Simulation summary

| formula | space group | case | method | remark | result |
|---|---|---|---|---|---|
| CeSb | Fm-3m | (110) surface, 13.3 Å film | PET-OMat-S (machine-learned potential) | - | surface formation energy 0.7 J m⁻² |
| MnNi2 | I4_1/amd | (001) surface plane, t_film = 21.5 Å | DFT (LDA) | - | calculated VBM–CBM gap 0.0 eV |
| Co4Pt5Ni4 | I4/m | (101) surface plane, t_film = 10.2 Å | DFT-PBEsol | - | density of states N(E) averaged over approximately EF ± 0.2 eV 1.226 states/eV per atom; spin polarisation near the Fermi level -64.97 %; largest on-site spin moment 2.006 μ_B |
| CsRbK2Pt2Te4 | C2 | - | SOGGA11 | - | calculated VBM–CBM gap 1.2 eV |
| Sc2PdCuAl4 | Amm2 | Zr atom occupying a Sc lattice site (Zr_Sc) (next to 10 Al and 3 Cu), substitution level 1/8 | DFT (LDA) | - | density of states N(E) averaged over approximately EF ± 0.4 eV 0.394 states/eV per atom |
| AuSb | Fm-3m | (110) surface, 6.0 Å film | DFT (LDA) | doubtful | vacuum work function 4.8 eV |
| magnesium boron nitride | P4/mmm | Pt atom occupying a B lattice site (Pt_B), substitution level 1/8 | DFT (r2SCAN) | - | largest on-site spin moment 0.580 μ_B |
| TiSi5C6 | R3 | neutral Si monovacancy (V_Si) (site 1 of 3), 48-atom simulation cell | DFT (LDA) | - | total magnetic moment per cell 2 μ_B; largest on-site spin moment 0.606 μ_B |
| LiGaSi2O6 | C2/c | (001) surface, 5.0 Å film | HISS | - | calculated minimum direct band gap 4.600 eV |
| CrAsSe | Pca2_1 | neutral Se-on-Cr antisite defect (Se_Cr), 24-atom simulation cell | DFT-PBEsol | - | mean outward displacement of first-shell atoms from the defect site 0.178 Å; largest displacement magnitude among host-lattice atoms 0.242 Å |
| Zn2SiF8 | C2/m | - | DFT-PBEsol | - | E_form -2.6 eV/atom |
| Ba2CuAuAs2 | C2/m | - | MACE-MPA-0 (machine-learned potential) | - | volume 27 Å³ per atom |